Calculated properties

| Compound | Space group | Case | Method | ε(0) |
|---|---|---|---|---|
| ordered BaSe0.25Te0.75 | #47 | -2.4% (001) biaxial strain, out-of-plane dimension fixed | r2SCAN | 11.5 |
| ZnNaSH | #166 | - | r2SCAN | 8.7 |